Computed values

rev-vdW-DF2 run on the reaction MoBr3* → MoBr2* + Br* on Si-terminated hexagonal MoSi2(10-11) (remark: this method missed its lab check; the surface itself rearranges) finished: Ea from the adsorbed reactant = 0.39 eV
RPBE//rev-vdW-DF2 run on cyclo[C(CH2O)CHCHCHCH]* + * → cyclo[C(CHO)CHCHCHCH]* + H* over Ir(100) finished: Ea from the adsorbed reactant = 0.68 eV
r2SCAN+rVV10//rev-vdW-DF2 run on the reaction CH3C(CH)O* → CH3C(C)O* + H* on Al-terminated RuAl(100) (remark: the same calculation in rev-vdW-DF2 missed its lab check) finished: Ea from the adsorbed reactant = 1.50 eV
RPBE//rev-vdW-DF2 run on dissociation of adsorbed SiH2Cl2 into SiH2Cl* and Cl* on Si-terminated WSi2(112) (tetragonal phase) bearing 4.8 CH3 per nm², 1.24 nm² cell (remark: the barrier may be too high, as the path starts above the reactants' lowest state; the layer rearranges into a higher form than its reference, and a lower one may exist; the reactant is unbound in this method, so this means little) finished: Ea from the adsorbed reactant = 2.42 eV